Simulation summary

formula, symmetry, case, theory, remark, workfunction [eV]
HfAuAg(100) surface, P4/nmm, thickness t = 10.3 Å, DFT (r2SCAN), -, 3.78
InAuSb2(11-20) surface, P3m1, thickness t = 8.6 Å, DFT-PBEsol, doubtful, 4.35